DFT results

Ca₃PtGa₃Sn₂(101̄0) slab [P6̄2m], 6.2 Å film by r²SCAN → vacuum work function 3.6 eV
Mo8Cr [I4/mmm], (110) surface, 13.1 Å film by vdW-DF-C09 → vacuum work function 4.4 eV
VTaC2, (100) film, about 13 Å thick by PBEsol → vacuum work function 4.0 eV
L10 CoNi [P4/mmm], (110) surface, 8.6 Å film by PBEsol → vacuum work function 4.9 eV
Hf₂Zr₃Rh₃(100) slab [Immm], 8.5 Å film by HSE06 → vacuum work function 3.8 eV
Zr₅Fe₄Co(110) slab [P4/mmm], 6.6 Å film by HSE06 (remark: doubtful) → vacuum work function 4.1 eV
CrAg₈(001) slab [I4/mmm], 8.1 Å film by r²SCAN → vacuum work function 4.1 eV
WFe₂Al(110) slab [P4/mmm], 8.1 Å film by optB86b-vdW → vacuum work function 4.9 eV
Ag₅Se₄(101) slab [I4/m], 11.8 Å film by vdW-DF-C09 (remark: doubtful: the cells may differ in a second way, such as a distortion that only some of them made, so their differences needn't come from the stated change) → vacuum work function 5.4 eV
NiAgBi2 [P-3m1], (10-10) surface, 11.1 Å film by PBEsol → vacuum work function 4.1 eV
La3Ir [Pnma], (100) surface, 3.7 Å film by HSEsol+SOC → vacuum work function 2.6 eV
ZrAu2, (100) film, about 7 Å thick, with Ag for the outermost Au by PBEsol → vacuum work function 3.9 eV
RhPd₅(101) slab [P4/mmm], 10.6 Å film by r2SCAN+SOC → vacuum work function 4.8 eV
Hf₂NiC(110) slab [Cmcm], 6.5 Å film by HSE06 → vacuum work function 3.2 eV
Rh2AgGa2 [P4/mbm], (100) surface, 3.5 Å film by PBEsol → vacuum work function 4.3 eV
CaPdPtGe₂(100) slab [I4̄m2], 8.6 Å film by HSE06 → vacuum work function 3.9 eV
LaRh₂P₂(100) slab [P4/nmm], 8.3 Å film by HSE06 (remark: doubtful) → vacuum work function 4.0 eV
Ti₂TaAl₃(010) slab [Cmmm], 17.8 Å film by MS-B86bl → vacuum work function 3.8 eV
Mg₂AuAg(110) slab [Fm3̄m], 13.8 Å film by r2SCAN+SOC → vacuum work function 4.1 eV
CaAu₂In₂, (100) surface slab, about 9 Å thick (on the ordered crystal's own axes), with Si for the outermost In by PBEsol → vacuum work function 3.7 eV
La3Ni [Pnma], (100) surface, 10.5 Å film by r²SCAN → vacuum work function 2.9 eV
AuCoS₂(010) slab [P2/c], 16.6 Å film by PBEsol → vacuum work function 5.1 eV
TaFe₂Pt(100) slab [I4̄m2], 5.6 Å film by TASK → vacuum work function 4.2 eV
Hf₄FeGa(101) slab [P4/mcc], 8.3 Å film by r²SCAN → vacuum work function 3.9 eV
BaSr2In3 [P4/mmm], (101) surface, 7.7 Å film by r²SCAN → vacuum work function 2.9 eV
ordered Zr₀.₅Ti₀.₅Se₂, nanosheet by PBEsol → vacuum work function 5.4 eV
LaAuIn(001) slab [Pnma], 12.3 Å film by HSE06 → vacuum work function 3.1 eV
ScRuNiSi₂(100) slab [I4̄m2], 9.6 Å film by PBEsol → vacuum work function 4.6 eV
Hf₄BiAsP₂(112̄0) slab [P6̄m2], 7.5 Å film by PBEsol → vacuum work function 4.1 eV
PdAu₂In(100) slab [I4̄m2], 8.2 Å film by r²SCAN → vacuum work function 4.6 eV
LaIrGeN, (100) film, about 10 Å thick (on the ordered crystal's own axes), with Ru for the outermost Ir by HSE06 → vacuum work function 3.4 eV
Cu₄Si(110) slab [I4/m], 7.9 Å film by r2SCAN-L → vacuum work function 4.0 eV